We ran RPBE on 6-atom Sb cluster on the TiN(111) surface terminated with a monolayer of NH substituting for the next N layer (unreacted on the surface) (remark: the same calculation in r2SCAN+rVV10 missed its lab check; the flat form may be barely stable, or a saddle; an idealized termination; the flat form isn't level) and found that its energy of the heaped or upright form less the flat-lying form is -1.63 eV.
When a 6-atom Au cluster on α-cristobalite SiO2(101) with 4.9 single silanols per nm² (unreacted with the surface) is calculated with rev-vdW-DF2 (remark: the same calculation in r2SCAN+rVV10 missed its lab check; the flat form isn't level), the energy of the heaped or upright form less the flat-lying form is -0.42 eV.
When a 2-atom Ti cluster on CH3-terminated Si(111), with one CH3 per top-layer Si atom (unreacted on the surface) is calculated with rev-vdW-DF2 (remark: the same calculation in r2SCAN+rVV10 missed its lab check; may include a change of the surface itself; an atom lies within the surface; rests on an intact structure that is metastable against reacting with the surface; the flat form isn't level), the energy of the heaped or upright form less the flat-lying form is 0.85 eV.
When an adsorbed Cu 5-mer on clean rutile-type TiO2(110) (unreacted on the surface) is calculated with r2SCAN+rVV10 (remark: this method missed its lab check; depends on the slab's thickness), the energy of the heaped or upright form less the flat-lying form is 0.68 eV.